At the harmonic transition-state theory on r2SCAN+rVV10//rev-vdW-DF2 level, Al(CH3)3(a) + RuCl2(CO)3(a) → Al(CH3)3Cl(a) + RuCl(CO)3(a) on a Ru(0001) surface (remark: the same calculation in rev-vdW-DF2 missed its lab check on barriers; a bond is so stretched that an adsorbate may be little more than its pieces; only an estimate, as no saddle converged; further bonds break past the saddle) shows a log10 of the reverse reaction rate per site in s⁻¹ at unit coverages and 300 °C of -2.1.

At the harmonic transition-state theory on RPBE//rev-vdW-DF2 level, CH3CH2CH3* → CH3CH2CH2* + H* on Mo(110) shows a log10 of the reverse reaction rate per site in s⁻¹ at unit coverages and 300 °C of 1.4 and a log10 of the reaction probability per incident gas molecule at 300 °C of -13.7.

At the harmonic transition-state theory on RPBE//rev-vdW-DF2 level, the reaction Rh(acac)3* → Rh(CH3C(O)CHC(CH2)O)(acac)2* + H* on Rh(111) precovered with 23.5 B per nm² (1.57 nm² cell, acac: acetylacetonate) (remark: the surface itself rearranges; the layer rearranges into a higher form than its reference, and a lower one may exist; the layer has a lower arrangement that the search missed; the search may have missed a lower arrangement of the layer) shows a log10 of the reverse reaction rate per site in s⁻¹ at unit coverages and 300 °C of -8.9.

According to harmonic transition-state theory on optB88-vdW//rev-vdW-DF2, the reaction AlH(CH3)2Cl* → Al(CH3)2Cl* + H* on Al-terminated θ-CuAl2(001) (remark: the same calculation in rev-vdW-DF2 missed its lab check on barriers) has a log10 of the reverse reaction rate per site in s⁻¹ at unit coverages and 300 °C of 10.7.

According to harmonic transition-state theory on RPBE//rev-vdW-DF2, the elementary step SiCl3OH* → SiCl3* + OH* over the Si termination of hexagonal MoSi2(10-11) has a log10 of the reverse reaction rate per site in s⁻¹ at unit coverages and 300 °C of 4.3 and a log10 of the reaction probability per incident gas molecule at 300 °C of -15.1.

According to harmonic transition-state theory on RPBE//rev-vdW-DF2, the loss of the acac ligand from Al(acac)(CH3)2* yielding Al(CH3)2* + acac* on the Al/Rh termination of RhAl(110) (acac: acetylacetonate) (remark: only an estimate, as no saddle converged) has a log10 of the reverse reaction rate per site in s⁻¹ at unit coverages and 300 °C of 10.6 and a log10 of the reaction probability per incident gas molecule at 300 °C of -19.8.

At the harmonic transition-state theory on RPBE//rev-vdW-DF2 level, the reaction Ti(N(CH3)2)3(Cp)* → Ti(N(CH3)2)3* + (Cp)* on Si-terminated TiSi(210) (axes b < c < a) shows a log10 of the reverse reaction rate per site in s⁻¹ at unit coverages and 300 °C of -4.5 and a log10 of the reaction probability per incident gas molecule at 300 °C of -22.5.

According to harmonic transition-state theory on RPBE//rev-vdW-DF2, the dissociation of adsorbed Ta(CH3)3Cl2 into adsorbed Ta(CH3)2Cl2 and CH3 on the Al-terminated Al3Ta(110) surface (remark: DFT didn't follow the whole path) has a log10 of the reverse reaction rate per site in s⁻¹ at unit coverages and 300 °C of -5.6 and a log10 of the reaction probability per incident gas molecule at 300 °C of -16.0.

At the harmonic transition-state theory on RPBE//rev-vdW-DF2 level, the reaction cyclo[CH(SiI3)CHCHCHCH]* → cyclo[CH(SiI2)CHCHCHCH]* + I* on Si-terminated C49-TiSi2(021) (axes a < c < b) shows a log10 of the reverse reaction rate per site in s⁻¹ at unit coverages and 300 °C of 3.9 and a log10 of the reaction probability per incident gas molecule at 300 °C of -15.2.

At the harmonic transition-state theory on r2SCAN+rVV10//rev-vdW-DF2 level, Al(C2H5)(CH3)* → Al(CH3)* + C2H5* on Al-terminated γ-TiAl(110) (remark: the same calculation in rev-vdW-DF2 missed its lab check on barriers; no saddle, as the path falls straight to the products; the slab's lower magnetic state isn't used; a reactant or product has no intact minimum) shows a log10 of the reverse reaction rate per site in s⁻¹ at unit coverages and 300 °C of 11.2.

At the harmonic transition-state theory on RPBE//rev-vdW-DF2 level, the reaction AlH(Me-amd)* → Al(Me-amd)* + H* on Ir(111) (Me-amd: N,N'-dimethylacetamidinate) shows a log10 of the reverse reaction rate per site in s⁻¹ at unit coverages and 300 °C of 12.9.

At the harmonic transition-state theory on optB88-vdW//rev-vdW-DF2 level, dissociation of adsorbed SiHI3 into SiHI2* and I* on Si-terminated TaSi2(10-12) (remark: the same calculation in rev-vdW-DF2 missed its lab check on barriers; the surface itself rearranges) shows a log10 of the reverse reaction rate per site in s⁻¹ at unit coverages and 300 °C of -1.8.

At the harmonic transition-state theory on RPBE//rev-vdW-DF2 level, the reaction cyclo[C(CH3)(SiI3)CHCHCHCH]* → cyclo[C(CH3)(SiI2)CHCHCHCH]* + I* on Sc/Si-terminated ScSi(010) (axes c < a < b) (remark: a pose with a barely broken bond is lower; the program warned about an electronic state; it probably has a faster way to split; no saddle, as the path falls straight to the products; a reactant or product has no intact minimum) shows a log10 of the reverse reaction rate per site in s⁻¹ at unit coverages and 300 °C of 1.1.

According to harmonic transition-state theory on rev-vdW-DF2, the reaction Al(C2H5)3* + CoCl2* → Al(C2H5)3Cl* + CoCl* on the Al/Co-terminated CoAl(110) surface (remark: this method missed its lab check on barriers; the program warned about an electronic state; only an estimate, as no saddle converged) has a log10 of the reverse reaction rate per site in s⁻¹ at unit coverages and 300 °C of 12.3.

According to harmonic transition-state theory on RPBE//rev-vdW-DF2, the reaction Mo((CH3)3CN)* → MoN* + CH3C(CH3)CH3* on Mo/N-terminated β-Mo2N(001) (remark: the barrier may be too low, as DFT didn't follow the whole path) has a log10 of the reverse reaction rate per site in s⁻¹ at unit coverages and 300 °C of 4.0.